At the an optimally tuned hybrid (PBE-based) level, cesium bismuth oxide (CsBiO₂) [C2/c, no. 15] shows a short-range HFX fraction α_SR (tuned) of 20.0 % and a Wannier spread Ω of the orbital used for tuning of 1.56 Å².